We ran rev-vdW-DF2 on CO2 adspecies on the Si termination of Mo3Si(110) and found that its ΔE_ZPE upon adsorption is 0 eV, its net Bader charge of the adsorbate is -1.44 e, its ΔWF on adsorption, 1.35 nm² per adsorbate is 0.32 eV and its upper end of the adsorbate's harmonic vibrational spectrum is 1324 1/cm.
When WF6/β-Si3N4(0001) with 6.0 F nm⁻² and 6.0 NH nm⁻² (molecular adsorption, coverage 0.67 nm⁻²) is calculated with ωB97M-V//r²SCAN+rVV10 (remark: not checked against measurements), the adsorption energy (negative if bound) is -0.36 eV.
We ran transition-state theory on rev-vdW-DF2//r²SCAN+rVV10 on the reaction MoCl5 → MoCl4* + Cl* at a full inhibitor layer of acetic acid (bound by AcOH → C2H3O2* + ½ H2; 7.6 per nm²), less one molecule per cell, on bare (0001) face of ruthenium (surface cell area 1.57 nm², p = 10 Pa) (remark: not checked against measurements; from a constrained structure, not a true saddle; the adsorbed precursor is ionized, so this holds only at about one per cell; the inhibitors move aside, over an unknown barrier; the product can fall back, so it assumes a further step that takes 1 s; the top may be a constrained point on the way into the layer; with estimated vibrations) and found that its lg(r_net / s⁻¹) per site, competing pathways excluded, T = 250 °C is 1.4, its lg(r_net / s⁻¹) per site, competing pathways excluded, T = 400 °C is -1.8 and its lg(r_net / s⁻¹) per site, competing pathways excluded, T = 550 °C is -4.0.
When a single Co adatom on Co(0001) with Al in a quarter of its top layer is calculated with r²SCAN+rVV10 (remark: not checked against measurements; the added element's arrangement is assumed), the Ed (hopping, easiest direction) is 0.664 eV.